Computed values

LDA gives 5L-MoSe2 in the AbA/CaC/AbA/CaC/AbA configuration (stacking notation starts at the bottom, capitals mark anions) (remark: not checked against measurements; the LDA lacks long-range dispersion) an interlayer binding energy E_b per interface of 12.84 meV Å⁻².
rev-vdW-DF2 gives monolayer MoS2 on a polar monolayer of CuInP2S6 (2×2 on 1×1 cells, the polar layer strained to fit, the polar layer's dipole towards MoS2, which lies on its side with the Cu) (remark: not checked against measurements) an interlayer binding energy E_b of 18.08 meV Å⁻², an interlayer distance between facing atomic planes of 3.240 angstrom and an electrostatic potential step ΔV (upper minus lower vacuum) of 0.360 V.
LDA predicts that a 5-layer stack of BN in Ab Ca Ac Ba Ab stacking (stacking notation starts at the bottom, capitals mark anions) (remark: not checked against measurements; the LDA lacks long-range dispersion) has an interlayer binding energy E_b per interface of 10.16 meV Å⁻².
rev-vdW-DF2 predicts that a bilayer of α-In2Se3 (fourfold side down) on α-In2Se3 (fourfold side up) sliding from AcBbA BaAcB to AcBbA CbBaC stacking (sites lettered from the bottom, anions in capitals) (remark: not checked against measurements; sensitive to the choice of valence shells) has an interlayer binding energy (in AcBbA CbBaC stacking) of 16.12 meV/Å² and a peak interlayer shear stress (out of AcBbA CbBaC stacking) of 378 MPa.
optB86b-vdW predicts that bilayer GaSe (parallel, AbbA BccB → AbbA CaaC sliding) (stacking notation starts at the bottom, capitals mark anions) (remark: not checked against measurements; sensitive to the choice of valence shells) has an interlayer binding energy E_b of 18.64 meV Å⁻², a potential energy barrier for sliding one layer over the other of 14.69 meV per unit cell, an energy barrier per unit area for interlayer sliding of 1.192 meV Å⁻² and an interlayer shear strength of 276 MPa.
r²SCAN+rVV10 gives a heterostructure of monolayer BN on polar monolayer CuInP2Se6 (commensurate √7×√7/1×1 stack, 19° relative rotation, matching strain applied to the polar layer, its dipole moment directed towards BN, which faces its copper side) (remark: not checked against measurements) an interlayer binding energy E_b of 15.33 meV Å⁻², an interlayer distance between facing atomic planes of 3.460 angstrom, an electrostatic potential step ΔV (upper minus lower vacuum) of 0.528 V and a net electron transfer from the polar layer into BN of -5.71 ×10¹² cm⁻².
LDA predicts that 5L-WSe2 in the AbA/BaB/AbA/BaB/AbA configuration (stacking notation starts at the bottom, capitals mark anions) (remark: not checked against measurements; the LDA lacks long-range dispersion) has an interlayer binding energy E_b per interface of 13.42 meV Å⁻².
LDA predicts that the AbA CaC AcA CaC AbA polytype of 5-layer MoS2 (stacking notation starts at the bottom, capitals mark anions) (remark: not checked against measurements; the LDA lacks long-range dispersion) has an interlayer binding energy E_b per interface of 12.72 meV Å⁻².
optB86b-vdW predicts that a heterostructure of monolayer WS2 on polar monolayer CuInP2S6 (2×2/1×1 stacking, polar layer strained to match, polarization pointing toward WS2 on its Cu side) (remark: not checked against measurements) has an interlayer binding energy E_b of 20.83 meV Å⁻², an interlayer distance between facing atomic planes of 3.260 angstrom and an electrostatic potential step ΔV (upper minus lower vacuum) of 0.415 V.
r²SCAN+rVV10 gives a vertical heterostructure of one BN monolayer on one polar α-In2Se3-type In2Te3 monolayer (√3×√3 on 1×1 cells, rotated by 30°, the polar layer strained to fit, the polar layer's dipole towards BN, which lies on its fourfold side) (remark: not checked against measurements) an interlayer binding energy E_b of 13.28 meV Å⁻², an interlayer distance between facing atomic planes of 3.630 angstrom, an electrostatic potential step ΔV (upper minus lower vacuum) of 1.156 V and a net electron transfer from the polar layer into BN of -5.50 ×10¹² cm⁻².
optB86b-vdW predicts that 1L-GaS on polar 1L α-In2Se3 (2×2/√3×√3 interface, twist θ = 30°, polar sheet strained to commensurability, its P toward GaS, contact on its CN = 4 side) (remark: not checked against measurements) has an interlayer binding energy E_b of 15.24 meV Å⁻², an interlayer distance between facing atomic planes of 3.380 angstrom and an electrostatic potential step ΔV (upper minus lower vacuum) of 1.175 V.
rev-vdW-DF2 predicts that monolayer MoSe2 on a polar monolayer of α-In2Se3-type In2S3 (2×2 on √3×√3 cells, rotated by 30°, the polar layer strained to fit, the polar layer's dipole towards MoSe2, which lies on its fourfold side) (remark: not checked against measurements) has an interlayer binding energy E_b of 15.29 meV Å⁻² and an interlayer distance between facing atomic planes of 3.360 angstrom.
r²SCAN+rVV10 gives a 5-layer stack of WS2 in AbA CaC BcB CbC BcB stacking (stacking notation starts at the bottom, capitals mark anions) (remark: not checked against measurements) an interlayer binding energy E_b per interface of 22.52 meV Å⁻², an out-of-plane potential difference (top minus bottom, in vacuum) of 110.0 mV and a 2D polarization P_z (+z upward, normal to the layers) of 0.974 pC/m.
optB86b-vdW predicts that monolayer H-MoTe2 on a polar monolayer of CuInP2S6 (√3×√3 on 1×1 cells, rotated by 30°, the polar layer strained to fit, the polar layer's dipole away from H-MoTe2, which lies on its side without the Cu) (remark: not checked against measurements) has an interlayer binding energy E_b of 22.52 meV Å⁻², an interlayer distance between facing atomic planes of 3.290 angstrom and an electrostatic potential step ΔV (upper minus lower vacuum) of -0.343 V.
rev-vdW-DF2 predicts that a vertical heterostructure of one SnS2 monolayer on one polar α-In2Se3-type Ga2Se3 monolayer (1×1 top layer, 1×1 polar bottom layer strained to fit, its intrinsic dipole pointing to SnS2 above its fourfold side) (remark: not checked against measurements; rough, as the gap is nearly or fully closed) has an interlayer binding energy E_b of 18.26 meV Å⁻² and an interlayer distance between facing atomic planes of 3.060 angstrom.
rev-vdW-DF2 gives monolayer ZrSe2 on a polar monolayer of α-In2Se3-type In2S3 (1×1 on 1×1 cells, the polar layer strained to fit, the polar layer's dipole away from ZrSe2, which lies on its sixfold side) (remark: not checked against measurements; rough, as the gap is nearly or fully closed) an interlayer binding energy E_b of 19.20 meV Å⁻² and an interlayer distance between facing atomic planes of 2.920 angstrom.
LDA predicts that a parallel bilayer of MoSi2N4 sliding from AbBcBbA BcCaCcB to AbBcBbA CaAbAaC stacking (stacking notation starts at the bottom, capitals mark anions) (remark: not checked against measurements; the LDA lacks long-range dispersion) has an interlayer binding energy E_b of 9.02 meV Å⁻².
r²SCAN+rVV10 gives a vertical heterostructure of one GaSe monolayer on one polar α-In2Se3-type Ga2Se3 monolayer (1×1 top layer, 1×1 polar bottom layer strained to fit, its intrinsic dipole pointing to GaSe above its fourfold side) (remark: not checked against measurements) an interlayer binding energy E_b of 15.16 meV Å⁻², an interlayer distance between facing atomic planes of 3.280 angstrom, an electrostatic potential step ΔV (upper minus lower vacuum) of 1.283 V and a net electron transfer from the polar layer into GaSe of 0.52 ×10¹² cm⁻².
optB86b-vdW gives a parallel bilayer of InSe sliding from AbbA BccB to AbbA CaaC stacking (at +4% biaxial strain, sites lettered from the bottom, anions in capitals) (remark: not checked against measurements; sensitive to the choice of valence shells) an interlayer binding energy E_b of 19.10 meV Å⁻², a potential energy barrier for sliding one layer over the other of 26.92 meV per unit cell, an energy barrier per unit area for interlayer sliding of 1.777 meV Å⁻² and an interlayer shear strength of 371 MPa.
r²SCAN+rVV10 predicts that a bilayer of WSSe (S-W-Se from the bottom) on WSe2 sliding from AbA BcB to AbA CaC stacking (site order bottom to top, uppercase = anion, coherently strained layers) (remark: not checked against measurements) has an interlayer binding energy (in AbA BcB stacking) of 21.82 meV/Å², a sliding barrier (out of AbA BcB stacking) of 17.76 meV per unit cell, a sliding barrier per area (out of AbA BcB stacking) of 1.920 meV/Å², an activation energy for sliding away from AbA CaC stacking of 12.12 meV per unit cell and a peak interlayer shear stress (out of AbA BcB stacking) of 493 MPa.
r²SCAN+rVV10 gives 1L-PtS2 on polar 1L α-In2Se3 (2×2/√3×√3 interface, twist θ = 30°, polar sheet strained to commensurability, its P toward PtS2, contact on its CN = 4 side) (remark: not checked against measurements) an interlayer binding energy E_b of 12.99 meV Å⁻², an interlayer distance between facing atomic planes of 3.380 angstrom, an electrostatic potential step ΔV (upper minus lower vacuum) of 1.244 V and a net electron transfer from the polar layer into PtS2 of 2.59 ×10¹² cm⁻².
rev-vdW-DF2 gives an antiparallel bilayer of SnS2 sliding from AbC AcB to AbC BaC stacking (at +2% biaxial strain, sites lettered from the bottom, anions in capitals) (remark: not checked against measurements; sensitive to the choice of valence shells) an interlayer binding energy E_b of 16.96 meV Å⁻², a potential energy barrier for sliding one layer over the other of 22.35 meV per unit cell, an energy barrier per unit area for interlayer sliding of 1.835 meV Å⁻² and an interlayer shear strength of 430 MPa.
optB86b-vdW predicts that a vertical heterostructure of one MoS2 monolayer on one polar α-In2Se3-type Al2Se3 monolayer (2×2 on √3×√3 R30°, polar layer lattice-matched by strain and polarized away from MoS2, contact on its octahedral side) (remark: not checked against measurements) has an interlayer binding energy E_b of 19.48 meV Å⁻², an interlayer distance between facing atomic planes of 3.390 angstrom and an electrostatic potential step ΔV (upper minus lower vacuum) of -1.899 V.
rev-vdW-DF2 gives monolayer PtS2 on a polar monolayer of α-In2Se3-type Ga2S3 (1×1 on 1×1 cells, the polar layer strained to fit, the polar layer's dipole towards PtS2, which lies on its fourfold side) (remark: not checked against measurements) an interlayer binding energy E_b of 17.90 meV Å⁻², an interlayer distance between facing atomic planes of 2.950 angstrom and an electrostatic potential step ΔV (upper minus lower vacuum) of 1.208 V.
optB86b-vdW gives a bilayer of α-In2Se3-type Ga2S3 (fourfold side down) sliding from AbBcA BaAcB to AbBcA CbBaC stacking (stacking notation starts at the bottom, capitals mark anions) (remark: not checked against measurements; sensitive to the choice of valence shells) an interlayer binding energy (in AbBcA BaAcB stacking) of 19.86 meV/Å² and a peak interlayer shear stress (out of AbBcA BaAcB stacking) of 322 MPa.
optB86b-vdW predicts that monolayer H-WTe2 on a polar monolayer of α-In2Se3 (2×2 on √3×√3 cells, rotated by 30°, the polar layer strained to fit, the polar layer's dipole towards H-WTe2, which lies on its fourfold side) (remark: not checked against measurements) has an interlayer binding energy E_b of 17.79 meV Å⁻², an interlayer distance between facing atomic planes of 3.570 angstrom and an electrostatic potential step ΔV (upper minus lower vacuum) of 1.272 V.
LDA predicts that single-layer WSe2 encapsulated by one MoSe2 layer on each side in an AbA CaC AbA sequence (site order bottom to top, uppercase = anion, coherently strained layers) (remark: not checked against measurements; the LDA lacks long-range dispersion) has an interlayer binding energy E_b per interface of 12.73 meV Å⁻².
LDA predicts that an antiparallel bilayer of WSi2N4 on MoSi2N4 sliding from AbBcBbA BaAcAaB to AbBcBbA CbBaBbC stacking (site order bottom to top, uppercase = anion, coherently strained layers) (remark: not checked against measurements; the LDA lacks long-range dispersion) has an interlayer binding energy (in AbBcBbA BaAcAaB stacking) of 12.22 meV/Å².
rev-vdW-DF2 gives a parallel-oriented vdW heterobilayer of HfS2 on GaS whose stacking order changes from AbbA BcA to AbbA CaB by in-plane translation (site order bottom to top, uppercase = anion, coherently strained layers) (remark: not checked against measurements; sensitive to the choice of valence shells) an interlayer binding energy (in AbbA BcA stacking) of 17.38 meV/Å², a sliding barrier (out of AbbA BcA stacking) of 18.83 meV per unit cell, a sliding barrier per area (out of AbbA BcA stacking) of 1.669 meV/Å², a sliding barrier (out of AbbA CaB stacking) of 7.20 meV per unit cell and a peak interlayer shear stress (out of AbbA BcA stacking) of 350 MPa.
optB86b-vdW gives a vertical heterostructure of one GaS monolayer on one polar α-In2Se3-type Ga2S3 monolayer (1×1 on 1×1 supercell, polar layer strained to match, polarization pointing away from GaS, which sits on the sixfold-coordinated side) (remark: not checked against measurements) an interlayer binding energy E_b of 19.95 meV Å⁻², an interlayer distance between facing atomic planes of 3.080 angstrom and an electrostatic potential step ΔV (upper minus lower vacuum) of -1.389 V.
r²SCAN+rVV10 predicts that a bilayer of WSSe (Se-W-S from the bottom) on MoSe2 sliding from AbA BaB to AbA CbC stacking (site order bottom to top, uppercase = anion, coherently strained layers) (remark: not checked against measurements) has an interlayer binding energy for AbA BaB stacking of 21.90 meV Å⁻², an activation energy for sliding away from AbA BaB stacking of 26.20 meV per unit cell, an E_barrier/area for interlayer sliding from AbA BaB of 2.834 meV Å⁻², a sliding barrier ΔE from the AbA CbC state of 3.02 meV per unit cell and a peak shear stress between the layers on leaving the AbA BaB registry of 587 MPa.
optB86b-vdW predicts that a bilayer of MoSSe (Se-Mo-S from the bottom) on MoSSe (S-Mo-Se from the bottom) sliding from AbA BaB to AbA CbC stacking (sites lettered from the bottom, anions in capitals) (remark: not checked against measurements; sensitive to the choice of valence shells) has an interlayer binding energy for AbA BaB stacking of 25.44 meV Å⁻², an activation energy for sliding away from AbA BaB stacking of 29.56 meV per unit cell, an E_barrier/area for interlayer sliding from AbA BaB of 3.281 meV Å⁻², a sliding barrier ΔE from the AbA CbC state of 2.20 meV per unit cell and a peak shear stress between the layers on leaving the AbA BaB registry of 667 MPa.